Task: estimate the r2SCAN+rVV10 result for MeOH adsorbed on a free monolayer of WSe2 (coverage 0.66 × 10¹⁴ cm⁻², molecular state).
Answer: d_min(O_ads···Se_surf), nonbonded 3.33 Å, largest Δd(C-H) on adsorption 0.002 Å, largest Δd(C-O) on adsorption 0.001 Å and largest Δd(O-H) on adsorption 0.001 Å